1. HfPdTaTi (110) surface [P4mm], 6.8 Å thick film: DFT (PBEsol) WF 4.30 eV
2. Co2S2Sc7 [Imm2]: r²SCAN+rVV10 heat of formation -0.93 eV per atom
3. AgRhTe4 (100) surface [P2/m], 5.1 Å thick film: HSE06 hybrid DFT mean density of states in a window of roughly ±0.2 eV centred on EF 0.639 states/eV per atom
4. NpRu2Si2 (100) surface [I4/mmm], 4.1 Å thick film: v2-sregTM net spin moment 0.71 μB/atom
5. Cu₂Al₃ [P-3m1], bismuth substitutional on aluminum (11-fold site), on 1 of 18 sublattice sites: r2SCAN meta-GGA mean density of states in a window of roughly ±0.4 eV centred on EF 0.259 states/eV per atom
6. Al5InSb6 [Pm], neutral interstitial aluminum (Al_i), supercell size: 24 atoms, reference: pure elements: PBEsol+D3(BJ) (remark: doubtful: it includes the strain energy of another functional's geometry) formation energy 2.04 eV
7. Ca2Pd3Zn [R-3m], neutral Zn vacancy, 24-atom cell: r2SCAN meta-GGA mean outward relaxation of the nearest neighbours around the defect 0.025 Å, max. displacement of host atoms 0.060 Å
8. BiCuS2 (100) surface [Fdd2], 3.8 Å thick film: DFT (PBEsol) average nearest-neighbor distance ⟨dNN⟩ 2.292 Å, slab thickness between the outermost nuclei 1.822 Å, shortest nearest-neighbor distance 2.200 Å